Task: estimate the rigid-ion Morse (force field) result for Mg2ZnO3 (space group P-3m1) (+1.5% biaxial strain in the (0001) plane).
Answer: strain-induced change in total energy 4.559 meV atom⁻¹ and average of the two in-plane principal stresses (tension taken as positive) 5.074 GPa

Q: What does PBE+D3(BJ) give for AsIn2SbSeTe5 (space group #6) ((001) biaxial strain, ε = +1%)?
A: The strain-induced change in total energy is 1.116 meV atom⁻¹ and the average of the two in-plane principal stresses (tension taken as positive) is 0.630 GPa.

Q: What does DFT-r2SCAN give for ordered InSb0.5As0.5 (space group #115) (ε_[001] = +3%, uniaxial)?
A: The strain-induced change in total energy is 4.043 meV atom⁻¹ and the σ (uniaxial, tension positive) is 1.404 GPa.

Task: estimate the PET-OMAD-S (machine-learned potential) result for a sheet of NbWMo2S5Se3 (+2% biaxial strain in its plane).
Answer: strain-induced change in total energy 10.56 meV atom⁻¹ and avg. in-plane σ2D (tension > 0) 2.714 N/m

Task: estimate the MACE-MPA-0 (machine-learned potential) result for N5Ta4V (space group #187) ((0001) biaxial strain, ε = +1.6%).
Answer: strain-induced change in total energy 11.97 meV atom⁻¹ and average of the two in-plane principal stresses (tension taken as positive) 11.33 GPa

Task: estimate the MEAM (force field) result for Ni3Al4 (space group C2/m) (-1% uniaxial strain along [010]) (remark: doubtful: it relaxed to a cell whose proportions differ from the given one's by over 8%).
Answer: strain-induced change in total energy 0.513 meV atom⁻¹ and σ (uniaxial, tension positive) -1.155 GPa

Q: What does DFT-PBEsol give for GeSi3Sn2 (space group #44) (ε_[010] = -1%, uniaxial)?
A: The strain-induced change in total energy is 0.925 meV atom⁻¹ and the σ (uniaxial, tension positive) is -1.123 GPa.

Q: What does PBE+D3(BJ) give for Hf2Se4Te2Zr (space group #12) ((100) biaxial strain, ε = +2.4%)?
A: The strain-induced change in total energy is 6.444 meV atom⁻¹ and the average of the two in-plane principal stresses (tension taken as positive) is 1.627 GPa.